Computed values

According to r²SCAN, Ca7ZrIrZn [Cmcm, orthorhombic] has a density of 3.03 g/cm³, an energy above competing phases of 14 meV/atom, a cohesive energy of 3.12 eV/atom and a states at Fermi level of 0.96 per eV per atom.

According to r²SCAN, CdZnP4 [Cc, monoclinic] has a density of 3.78 g/cm³, an energy above competing phases of 54 meV/atom and a cohesive energy of 2.89 eV/atom.

At the r²SCAN level, Li4RhAu6Ge6 [Im-3m] shows a density of 10.20 g/cm³, a cohesive energy of 3.55 eV/atom and a states at Fermi level of 0.282 per eV per atom.

According to r²SCAN, scheelite hafnium germanate has a density of 8.44 g/cm³, an energy above competing phases of -18 meV/atom and a cohesive energy of 6.43 eV/atom.

According to r²SCAN, Be2GeSiP4 [Pc] has a density of 2.95 g/cm³, an energy above competing phases of 1 meV/atom and a cohesive energy of 4.11 eV/atom.

According to r2SCAN+rVV10, Bi2O(SeO3)2 [P42/ncm] has a density of 7.30 g/cm³, an energy above competing phases of 25 meV/atom and a cohesive energy of 3.90 eV/atom.

According to r²SCAN, Bi2SnS4 [Pnma] has a density of 6.30 g/cm³, an energy above competing phases of 34 meV/atom and a cohesive energy of 3.19 eV/atom.

According to r2SCAN+U, SrCu10O6 [C2, monoclinic] has a density of 5.72 g/cm³ and an energy above competing phases of 24 meV/atom.